Calculated properties

monoclinic zirconium(IV) oxide (P21/c, No. 14), La_Zr, charge +1, spin 1, about C1 symmetry, nucleus: Zr with 7 O at 2.03 to 2.33 Å, 3.96 Å from the atom with the most spin by DD-PBE0 on HSE06 geometries (remark: a lower, rearranged state exists) → C_Q(⁹¹Zr) 25.9 MHz, ∫(ρ↑ − ρ↓) dV over the atom's Voronoi cell 0.006 electrons
hafnium zirconate (HfZrO4) (Pc, No. 7), Ti_Hf, polar orthorhombic phase, Hf and Zr in alternate (001) planes, charge -1, spin 1/2, about C1 symmetry, nucleus: Zr with 7 O at 2.05 to 2.25 Å, 3.42 Å from the atom with the most spin by r2SCAN on HSE06 geometries (remark: not checked against measurements) → C_Q(⁹¹Zr) -15.9 MHz